Calculated properties

compound  system  theory  remark  result
amorphous gallium-zinc oxide (1:1 Ga:Zn)  Ga atom (neighbours O at 1.83, 1.84 and 1.91 Å; H at 1.73 Å; nearest metal Zn at 2.76 Å; 1.73 Å from the defect) at an O vacancy holding one H (charge 0; as H on metal; the missing O was bonded to 2 Ga and 1 Zn; nearest metals Ga at 1.8 Å, Ga at 2.0 Å, Zn at 2.4 Å, Ga at 3.6 Å and Ga at 3.7 Å)  HSE06 on r²SCAN geometries  not checked against measurements; a learned potential made the glass; this method's Ga and In couplings were 30 to 70% too small in two measured radicals; the isotropic part lacks core polarization; this form is never the stable one in HSE06  isotropic ⁶⁹Ga hyperfine coupling 161 MHz; principal ⁶⁹Ga hyperfine value (smallest in size) 136 MHz; principal ⁶⁹Ga hyperfine value (middle in size) 138 MHz; principal ⁶⁹Ga hyperfine value (largest in size) 211 MHz
near-interface Si dangling bond backed by three N, Si3N4 on the polar faces of Al0.25Ga0.75N  1.0 Å into the amorphous Si3N4 from interface 2, the N face, (000-1), of Al0.25Ga0.75N against Si3N4, total charge 0, reaction: Si-H → bare Si + H on a nearby anion  r²SCAN + transition-state theory with a kT/h prefactor  one path at one site in one model; a route with other bond changes is lower; not checked against measurements  log10 of the zero-point-corrected forward rate per second (at 125 °C) -21.6; log10 of the zero-point-corrected forward rate per second (at 400 °C) -7.2; log10 of the zero-point-corrected reverse rate per second (at 125 °C) -0.4; log10 of the zero-point-corrected reverse rate per second (at 400 °C) 5.3
butanal adsorbed on hydroxylated α-Al2O3(0001), with 15.3 bridging OH per nm²  coverage 0.73 per nm², intact  ωB97M-V//r²SCAN+rVV10  not checked against measurements  adsorption energy (negative if bound) -0.73 eV
α-cristobalite SiO2(101) with 4.9 single silanols per nm²  reaction O-H* + TiF4 → O-TiF3* + HF (first ligand exchange), 1.63 nm² cell  HSE06-D3(BJ)//r²SCAN+rVV10  not checked against measurements  adsorption energy before reaction (negative if bound) -1.00 eV; reaction energy (from the separated reactants to the separated products) -0.18 eV; reaction energy (from the separated reactants to the separated products, at the best site found) -0.25 eV; reaction energy (from the separated reactants to the adsorbed products, before desorption) -0.79 eV; desorption energy of the gaseous product 0.61 eV
clean (110) surface of tungsten  reaction Hf(OtBu)4 → C16H35HfO4* + H* (by C-H scission; Hf(OtBu)4 = tetrakis(tert-butoxo)hafnium) at a full inhibitor layer of (dimethylamino)trimethylsilane (bound by SiMe3(NMe2) → SiC5H14N* + ½ H2; 2.0 per nm²), 10 Pa gas pressure, 1.48 nm² cell  transition-state theory on r²SCAN+rVV10  not checked against measurements; assumes that the H is carried off; with estimated vibrations  log10 of the net rate per site in s⁻¹, ignoring competing reactions (150 °C) -16.5; log10 of the net rate per site in s⁻¹, ignoring competing reactions (250 °C) -14.8; log10 of the net rate per site in s⁻¹, ignoring competing reactions (350 °C) -13.6
amorphous mixed oxide of indium, gallium and zinc in the atomic proportions 4:2:3  O atom (bonded to 1 In, 1 Ga and 2 Zn at 1.91 to 2.25 Å), non-defective cell, melt-quench realization 6  r²SCAN with semicore states  such values missed their lab check; a learned potential made the glass  quadrupole coupling C_Q of ¹⁷O -2.62 MHz
vapor-phase conversion of AlH(CH3)2 and SiH2I2 into Al(CH3)2I and SiH3I by exchange of ligands  -  transition-state theory with Eckart tunneling on PW6B95-D3(BJ)//ωB97X-D3(BJ)  not checked against measurements; overstated, as the saddle lies below the reactants  log10 of the rate constant in cm³ molecule⁻¹ s⁻¹ (100 °C, high-pressure limit) -13.4; log10 of the rate constant in cm³ molecule⁻¹ s⁻¹ (200 °C, high-pressure limit) -13.7; log10 of the rate constant in cm³ molecule⁻¹ s⁻¹ (300 °C, high-pressure limit) -13.9; log10 of the rate constant in cm³ molecule⁻¹ s⁻¹ (400 °C, high-pressure limit) -14.0
free-standing (-101) slab of monoclinic (P21/c) Hf0.5Zr0.5O2 with 5 cation layers  alternating Hf/Zr atomic layers, clean surfaces  r²SCAN+rVV10  not checked against measurements; the k-mesh can miss a band edge  ionisation energy (face with the higher vacuum level) 6.86 eV; ionisation energy (face with the lower vacuum level) 6.81 eV; electron affinity (face with the higher vacuum level) 2.60 eV; electron affinity (face with the lower vacuum level) 2.55 eV; calculated band gap (counting any surface states) 4.26 eV
cubic diamond (C)  interstitial C (C_i), charge -1, spin 1/2, about C2v symmetry, nucleus: C with 3 C at 1.30 to 1.40 Å, part of the defect, 1.3 Å from the atom with the most spin  r²SCAN on HSE06 geometries  -  net spin on the atom (in its Voronoi cell) -0.001 electrons
H–Si(100)(2×1) with one Si–H bond per dimer atom  F atom (bonded to Si of the surface; one of 2 alike) of reacted SF4 (split into F2S (on Si) and 2 × F (on Si)), adsorption density 0.85 nm⁻²  r²SCAN ΔSCF on r²SCAN+rVV10 geometries  its lab check passed, but had no case like this; other products may be lower  core-level F 1s binding energy (from the vacuum level of the adsorbate-free surface, calibrated to one measured line) 690.23 eV
amorphous In-Ga-Zn oxide (In:Ga:Zn = 2:2:1)  O atom (bonded to 3 Ga at 1.86 to 1.96 Å), defect-free, quenched sample 5  DFT (r2SCAN)  such values missed their lab check; a learned potential made the glass  quadrupole coupling C_Q of ¹⁷O -2.82 MHz; field-gradient asymmetry η 0.27
Ta(CH3CH(CH2)CH3)Cl4* dissociation to TaCl4* and CH3CH(CH2)CH3* on Al-terminated Al3Ta(110)  -  rev-vdW-DF2  -  Ta-C distance in the transition state (breaking bond) 3.16 Å; magnitude of the transition state's imaginary frequency (rigid slab) 52 cm-1; net Bader charge on the adsorbate in the transition state -2.37 e; zero-point correction to the forward barrier -0.04 eV
isolated Cu⁰–I⁰ atom pair  zero of energy at infinitely separated atoms, lowest electronic state obtained  scalar-relativistic LDA  not checked against measurements  interaction energy (0.7 Å apart) 712.0 eV; interaction energy (0.8 Å apart) 430.7 eV; interaction energy (0.9 Å apart) 258.9 eV; interaction energy (1 Å apart) 155.9 eV; interaction energy (1.1 Å apart) 94.95 eV; interaction energy (1.2 Å apart) 58.32 eV
hydroxylated monoclinic ZrO2(-111), with 4.5 bridging OH per nm²  reaction [C4H9S]* + Ru(EtCp)2 → EtCp* + [C4H9S]Ru(EtCp)* (Ru(EtCp)2 = bis(ethylcyclopentadienyl)ruthenium) at a full inhibitor layer of butanethiol (bound by BuSH + OH* → C4H9S* + H2O; 3.0 per nm²), less one molecule per cell,, 1.33 nm² cell  ωB97M-V//r²SCAN+rVV10  not checked against measurements  reaction energy (from the separated reactants to the adsorbed products) 0.93 eV
bare TiN(100)  reaction [C6H5S]* + Ru(tmm)(CO)3 → [C6H5S]Ru(tmm)(CO)2* + CO (Ru(tmm)(CO)3 = tricarbonyl(trimethylenemethane)ruthenium) at a full inhibitor layer of benzenethiol (bound by PhSH → C6H5S* + ½ H2; 2.8 per nm²), less one molecule per cell,, 1.78 nm² cell  optB88-vdW//r²SCAN+rVV10  not checked against measurements  reaction energy (from the separated reactants to the adsorbed products) 0.04 eV; reaction energy (from the separated reactants to the separated products) 0.31 eV
CH2CHCCH adsorbed on the Si-terminated (10-11) surface of hexagonal MoSi2  -  RPBE//rev-vdW-DF2  the same calculation in rev-vdW-DF2 missed its lab check on binding energies  harmonic free energy of adsorption at 10 Pa (200 °C) -0.86 eV; harmonic free energy of adsorption at 10 Pa (300 °C) -0.54 eV; harmonic free energy of adsorption at 10 Pa (400 °C) -0.21 eV